Computed values

- an O dangling bond (backed by two Hf) near the interface of amorphous HfO2 on monolayer MoS2, 1.2 Å into the amorphous HfO2 from interface 1: HSE06+D3(BJ) (remark: one site in one model; this method missed its lab check) ε(0/-1) − E$_{VBM}$ (monolayer MoS$_{2}$) 0.43 eV, transition level below conduction band of monolayer MoS2 (0/-1) 1.69 eV, E(0/-1) − E$_{V}$, with E$_{V}$ of amorphous HfO$_{2}$ 1.26 eV, trap level (0/-1) below E$_{C}$ of a-HfO$_{2}$ 4.30 eV